Task: estimate the LAK on r²SCAN geometries result for an O atom (bonded to 3 Ga at 1.84 to 2.00 Å) (the 3rd highest in coupling of 3 such) in amorphous form of Ga2O3 (quenched structure 6, no defects) (remark: such values missed their lab check; a learned potential made the glass).
Answer: C_Q(¹⁷O) 4.77 MHz

Task: estimate the LAK on r²SCAN geometries result for an O atom (bonded to 1 In and 2 Ga; 3.87 Å from the defect) at an O vacancy holding one H (charge -1; as H on metal; the missing O was bonded to 1 In and 2 Ga; nearest metals Ga at 1.7 Å, In at 1.8 Å, Ga at 2.2 Å, Ga at 3.2 Å and Ga at 3.3 Å) in amorphous In-Ga oxide (In:Ga = 1:5) (remark: such values missed their lab check; a learned potential made the glass; metals trap two of the electrons, and in HSE06 such forms are almost never as stable as charge +1; the sign means little, as η is near 1).
Answer: C_Q(¹⁷O) -4.80 MHz